- Pt8AgAu (P2/m): DFT-PBEsol formation energy 0.01 eV per atom
- IrSbP (P21/c): SCAN (remark: doubtful: it includes the strain energy of another functional's geometry) formation energy -0.65 eV per atom
- Hf6Co4Cu5Au (Amm2): DFT (r2SCAN) formation energy -0.22 eV per atom
- TiNb2V (F-43m): AM05 (remark: doubtful: it includes the strain energy of another functional's geometry) formation energy 0.08 eV per atom
- Nb3VO10 (P1): DFT-PBEsol formation energy -2.62 eV per atom
- Pd2AgSn8 (C2/m): PET-OMAD-S (machine-learned potential) formation energy -0.17 eV per atom
- Y6P5Bi (C2/m): DFT (r2SCAN) formation energy -1.72 eV per atom
- AgCu3Au4Sn4 (C2/m): r2SCAN+D3(BJ)-ATM formation energy -0.06 eV per atom
- Ti3Nb2Al2 (R-3m): DFT-PBEsol formation energy -0.23 eV per atom
- GaAl3P2Sb2 (Cm): DFT-PBEsol formation energy -0.28 eV per atom
- IrAu2Zn6 (C2/m): DFT (LDA) (remark: doubtful: it includes the strain energy of another functional's geometry) formation energy -0.25 eV per atom
- Eu2ZnCu3Ga4 (Cm): hybrid DFT (HSE06) (remark: doubtful: it includes the strain energy of another functional's geometry) formation energy -0.30 eV per atom
- Ta2Mo3 (R-3m): DFT-PBEsol formation energy -0.17 eV per atom
- Y3Ir2AgIn3 (P-62m): DFT-PBEsol formation energy -0.65 eV per atom
- In3GaAs4 (Amm2): hybrid DFT (HSE06) formation energy -0.30 eV per atom
- Ba5Ta2Nb2O15 (P3m1): DFT (r2SCAN) formation energy -3.31 eV per atom
- Rb2CuAgHfTe4 (C222): DFT (r2SCAN) formation energy -0.89 eV per atom
- NbVNi6 (P-6m2): mBEEF formation energy -0.24 eV per atom
- LaSeO3F (P21/m): hybrid DFT (HSE06) formation energy -2.47 eV per atom
- Zr3Ti2N5 (I4/mmm): hybrid DFT (HSE06) (remark: doubtful: it includes the strain energy of another functional's geometry) formation energy -1.77 eV per atom
- Ir2Zn2B (P4/mbm): hybrid DFT (HSE06) (remark: doubtful: it includes the strain energy of another functional's geometry) formation energy -0.36 eV per atom
- Mg2Rh (I4/mmm): DFT (r2SCAN) formation energy -0.44 eV per atom
- Cs2InBr5 (P4/mmm): DFT-PBEsol formation energy -1.50 eV per atom
- NiS6F2 (C2/m): r2SCAN+rVV10 (remark: not the ground state; doubtful: it includes the strain energy of another functional's geometry) formation energy -0.62 eV per atom
- titanium ditelluride (P63mc), ultrathin sheet, 1L: r2SCAN+D3(BJ)-ATM+SOC formation energy -0.74 eV per atom
- HgZn4STe4 (R3m): hybrid DFT (HSE06) formation energy -0.55 eV per atom
- TaNbMo2 (Cmm2): DFT (LDA) (remark: doubtful: it includes the strain energy of another functional's geometry) formation energy -0.06 eV per atom
- Sr2La2O5 (Cmce): DFT-PBEsol formation energy -3.12 eV per atom
- SrAg2SiTe3Se (P1): DFT-PBEsol formation energy -0.50 eV per atom
- Ba2Ag4Sn2SeS5Te2 (P1): DFT (r2SCAN) (remark: doubtful: it includes the strain energy of another functional's geometry) formation energy -0.82 eV per atom
- AlIn3NPAs2 (Pmm2): DFT-PBEsol formation energy -0.15 eV per atom
- PtCu6 (I4/mmm): hybrid DFT (HSE06) (remark: doubtful: it includes the strain energy of another functional's geometry) formation energy -0.05 eV per atom